DFT results

crystal  case  functional  remark  result
polar orthorhombic Hf0.5Zr0.5O2 (Pca2₁) with C on 3.12% of anion sites, charge-compensated by vacancies on 3.12% of O sites  stress-free, one quasi-random Hf16Zr16C2O60 cell, single domain, axis 1 the long one and 3 along the polarization as counted from fluorite  DFT (LDA)  not checked against measurements  piezoelectric tensor component e33 -0.87 C m⁻²; piezoelectric tensor component e31 -0.38 C m⁻²; piezoelectric tensor component e32 -0.98 C m⁻²; piezoelectric tensor component e15 0.07 C m⁻²; piezoelectric tensor component e24 0.97 C m⁻²
Ho-doped polar orthorhombic HfO2 (Pca2₁) with Ho on 12.5% of cation sites and charge-compensating vacancies on 3.12% of O sites  stress-free, one quasi-random Hf28Ho4O62 cell, single domain, axis 1 the long one and 3 along the polarization as counted from fluorite  DFT-HSE06  not checked against measurements  piezoelectric tensor component e33 -0.62 C m⁻²; piezoelectric tensor component e31 -0.51 C m⁻²; piezoelectric tensor component e32 -0.97 C m⁻²; piezoelectric tensor component e15 0.10 C m⁻²; piezoelectric tensor component e24 0.58 C m⁻²
Pca2₁ ZrO2 with 6.25% Sn on the cation sites  (111) film at 0% biaxial strain, one quasi-random Zr30Sn2O64 cell, single domain, axis 1 the long one and 3 along the polarization as counted from fluorite  DFT (LDA)  not checked against measurements  piezoelectric tensor component e33 -2.01 C m⁻²; piezoelectric tensor component e31 -1.62 C m⁻²; piezoelectric tensor component e32 -1.85 C m⁻²; piezoelectric tensor component e15 -0.24 C m⁻²; piezoelectric tensor component e24 0.68 C m⁻²
polar orthorhombic (Pca21) ZrO2 with Sc on 12.5% of the cation sites and compensating vacancies on 3.12% of the O sites  (001) film at 0% biaxial strain, one quasi-random Zr28Sc4O62 cell, single domain, axis 1 the long one and 3 along the polarization as counted from fluorite  DFT-r2SCAN  not checked against measurements; functionals disagree widely  piezoelectric tensor component e33 -0.55 C m⁻²